First-principles data

formula & symmetry & system & experiment & method & remark & result \\
\hline
BaRh2Zn & R3m & - & - & DFT (r2SCAN) & - & DOS near E_F (about ±0.2 eV) 0.946 states/eV per atom; mean Fermi velocity ⟨v_F⟩ 2.039 10⁵ m/s \\
Ti2MoAl3 & - & (100) thin film, ~8 Å thick, indexed on the ordered crystal's axes, outermost Al replaced by Ga & - & hybrid DFT (HSE06) & - & theoretical band gap 0.00 eV \\
ordered Si0.5Ge0.5 & R3m & neutral antisite germanium on the silicon sublattice (site 5 of 8), 48-atom host supercell & Si0.5Ge0.5 (alloy, amorphous): optical gap = 1.45 eV (film, hydrogenated a-Si,Ge:H, about 50 at.% Ge, glow discharge, Tauc plot) & GFN1-xTB (tight binding) & - & theoretical maximum bandgap in the neighbourhood of the Fermi energy 0.294 eV; theoretical energy of the lowest unoccupied state relative to the highest occupied state 0.294 eV \\
TaNb2C3 & C2/m & - & - & DFT (r2SCAN) & - & DOS near E_F (about ±0.4 eV) 0.328 states/eV per atom \\
YSc5P6 & C2/m & (010)-oriented surface, d_slab = 5.6 Å & - & DFT-PBEsol & - & work function φ 4.32 eV \\
ScInGaN3 & C2/m & Al substituting for Ga (site 1 of 2), 1 in 4 & - & hybrid DFT (HSE06) & doubtful: it includes the strain energy of another functional's geometry & substitutional energy -2.10 eV \\
Zr4N3 & R3m & neutral N vacancy (site 3 of 3), 28-atom cell & - & DFT (r2SCAN) & - & mean outward NN displacement Δr around the defect 0.035 Å; greatest distance moved by any host atom 0.073 Å \\
Cs2Rb2RhO4 & Cm & - & - & TASK & doubtful & hole effective mass (harmonic mean over directions) 4.215 mₑ \\
K2AgSb & Cmcm & Zn substituting for Ag, 1 in 8 & - & DFT (r2SCAN) & doubtful & substitutional energy 0.85 eV \\
TiNi2Si6 & P-3m1 & Sc substituting for Ti, 1 in 4 & - & hybrid DFT (HSE06) & - & DOS near E_F (about ±0.4 eV) 0.236 states/eV per atom \\
Ni2Zn3Sn2 & P6_3/mmc & neutral zinc vacancy defect (9-fold site), 42-atom host supercell & - & rMS-RPBEl & - & DOS near E_F (about ±0.4 eV) 0.323 states/eV per atom \\
Ti3FeIr2 & P4/mmm & - & - & PBEsol+DMFT & - & highest long-lived on-site d-electron moment in the paramagnetic (PM) phase 0.295 μB; largest instantaneous d-shell magnetic moment 1.714 μB; effective mass enhancement 1.194 \\
TaSn2S2Se4 & C2/m & ultrathin sheet, 1L & - & DFT (LDA) & - & theoretical band gap 0.00 eV \\
cubic perovskite TlMnCl3 & Pm-3m & Fe substituting for Mn, 1 in 6 & - & hybrid DFT (HSE06) & - & theoretical energy of the lowest unoccupied state relative to the highest occupied state 3.849 eV; net magnetic moment of the simulation cell (spin only) 1 μB; largest on-site spin moment 4.552 μB \\
Cd3HgZn2S6 & P3m1 & indium dopant on a cadmium site (site 1 of 3), 1/12 substitution & - & r²SCAN+D4 & - & theoretical maximum bandgap in the neighbourhood of the Fermi energy 0.946 eV; theoretical energy of the lowest unoccupied state relative to the highest occupied state 0.000 eV \\
CrHfCN & P4/mmm & titanium dopant on a hafnium site, 1/8 substitution & - & DFT (r2SCAN) & doubtful & substitutional energy 0.03 eV \\
Na6S2O9 & I4/mmm & - & - & DFT (LDA) & - & theoretical maximum bandgap in the neighbourhood of the Fermi energy 3.036 eV; theoretical energy of the lowest unoccupied state relative to the highest occupied state 3.036 eV \\
ordered Mg0.75Zn0.25CN2 & R-3m & - & - & DFT (LDA) & - & CBM effective mass 0.64 mₑ \\
NiV2S4 & C2/m & (001)-oriented surface, d_slab = 5.2 Å & - & hybrid DFT (HSE06) & - & DOS near E_F (about ±0.2 eV) 0.132 states/eV per atom \\
SrVO3 & P2_1/m & - & - & r²SCAN+D3(BJ)-ATM & - & magnetic moment 0.20 μB/atom \\
padmaite (PdBiSe) & - & - & - & PET-OMat-S (machine-learned potential) & - & average volume per atom 23.3 A^3/atom \\
KMg2Cd2As3 & R-3m & (11-20)-oriented surface, d_slab = 4.4 Å & - & hybrid DFT (HSE06) & - & theoretical band gap 1.94 eV \\
Hf3Fe2Cu & P4/mmm & - & - & DFT-PBEsol & - & K_0 169 GPa \\
NiGeO3 & R-3 & (11-20)-oriented surface, d_slab = 4.9 Å & - & DFT-PBEsol & - & magnetic moment 0.40 μB/atom \\